Calculated properties

crystal & system & method & remark & result \\
\hline
perovskite BaTiO$_{3}$ with 1 Ba replaced by Bi and 1 Ti by Sc in a supercell of 8 formula units & stress-free R3m structure, one SQS configuration & r²SCAN+rVV10 & not checked against measurements & mean bond distance around Ba 2.841 Å; shortest nearest-neighbour bond length at Ba sites 2.729 Å; Ba-site ECoN 11.7; maximum atomic displacement of Ba relative to its ideal position 0.17 Å; mean bond distance around Bi 2.324 Å; shortest nearest-neighbour bond length at Bi sites 2.248 Å \\
perovskite BaTiO3 with 2 In for Ti and 1 O vacancy in 8 formula units & lowest arrangement found, stress-free, space group P1 & r²SCAN+rVV10 & not checked against measurements & mean bond distance around Ba 2.859 Å; shortest nearest-neighbour bond length at Ba sites 2.737 Å; Ba-site ECoN 11.2; maximum atomic displacement of Ba relative to its ideal position 0.16 Å; mean bond distance around In 2.170 Å; shortest nearest-neighbour bond length at In sites 2.132 Å \\